Computed values

- WPCl (P$\bar{6}$m2): rev-vdW-DF2 mass per unit volume 7.914 g/cm^3, average nearest-neighbor distance 2.515 Å, a-axis lattice constant 3.029 Å, cell parameter along the c axis 13.21 Å, average distance from the Cl site to its 3 nearest neighbors 2.537 Å
- Mo$_{2}$As$_{2}$O (R$\bar{3}$m), uniaxial strain ∥ [0001]: +1.5%: LAK mean atomic volume 21 Å³/atom